Y-doped wurtzite GaN with Y on 25% of cation sites, stress-free, one quasi-random Ga36Y12N48 cell, single domain by r²SCAN+rVV10 (remark: this method missed its lab check) => piezoelectric coefficient d33 11.4 pm/V, piezoelectric coefficient d31 -5.1 pm/V, piezoelectric coefficient d15 -5.3 pm/V, clamped-film piezoelectric coefficient d33,f along c 6.67 pm/V
a-Si3N4 slab terminated by NH2 (4.3 nm⁻²) and NH (4.3 nm⁻²), reaction N-H* + RuCpEt(CO)2 → N-Ru(C5H5)(CO)2* + C2H6 (RuCpEt(CO)2 = dicarbonyl(cyclopentadienyl)(ethyl)ruthenium), 1.16 nm² cell by r²SCAN+rVV10 (remark: its edge-sharing tetrahedra may be unusually reactive; one patch of a glass that a learned potential made; the slab has a lower form) => d_Ru-N (new bond, product state) 1.95 Å
hexagonal tantalum nitride (P-6m2), WC-type structure, in shear on (11-22) along [11-2-3], other stresses relaxed by PBEsol => true shear stress τ at γ = 21% 48.0 GPa, true shear stress τ at γ = 24.5% 50.6 GPa, true shear stress τ at γ = 28% 49.6 GPa, true shear stress τ at γ = 31.5% 37.7 GPa
gas-phase dissociative ionization e⁻ + WO(NMe2) → WO⁺ + NMe2 + 2 e⁻ by r²SCAN-D4//ωB97X-D3(BJ) (remark: not checked against measurements) => thermochemical threshold at 0 K 11.45 eV
loss of one CH3CH(CH2)CH3 ligand from Al(CH3CH(CH2)CH3)2Cl* to form Al(CH3CH(CH2)CH3)Cl* and CH3CH(CH2)CH3* on aluminum-terminated RuAl(100) by harmonic transition-state theory on optB88-vdW//rev-vdW-DF2 (remark: the same calculation in rev-vdW-DF2 missed its lab check on barriers) => log₁₀ of the forward rate constant kf (s⁻¹) at 200 °C 4.9, log₁₀ of the forward rate constant kf (s⁻¹) at 300 °C 6.3, log₁₀ of the forward rate constant kf (s⁻¹) at 400 °C 7.3, lg(k_rev/s⁻¹) at 300 °C, site-normalised, unit coverages 7.7, log10 of the reaction probability per gas-surface collision at 300 °C 0.0
isolated slab with 8 metal-atom layers built from bulk ferroelectric Pca21 ZrO2 in the (011) orientation, polar axis c, with 3 × (O replaced by 2 F) on each face per 38 Å² cell by LDA on r²SCAN+rVV10 geometries (remark: not checked against measurements; includes the effect of the field from its faces' net charge) => excess energy normalised to surface area, averaged over both sides, taking the crystal and free HF and H2O at 0 K as zero -0.698 J/m^2, energy above the monoclinic bulk (space group P21/c), with HF and H2O referenced to the free molecules at 0 K -165.9 meV per cation
a-In–Ga–Zn–O with cation ratio In:Ga:Zn = 2:1:1, O atom (bonded to 3 In and 1 Zn; 2.62 Å from the defect) at an O vacancy holding two H (charge 0; as two H on metals; the missing O was bonded to 3 In and 1 Zn; nearest metals In at 2.0 Å, In at 2.2 Å, In at 2.3 Å, Zn at 3.1 Å and Ga at 3.6 Å) by r2SCAN (remark: not checked against measurements; a learned potential made the glass; with the core hole its sign may differ) => initial-state O 1s core-level shift (CLS) from the mean O binding energy in the defect-free film 0.80 eV, O 1s binding energy shift in the initial-state approximation, relative to the same atom without the defect -0.42 eV
Ge4Se3S (P-1), interstitial Cr, an ordered alloy by HSE06 (remark: a lower state may be missing; this method missed its lab check on levels) => zero-phonon line for electron capture in charge state +2 0.79 eV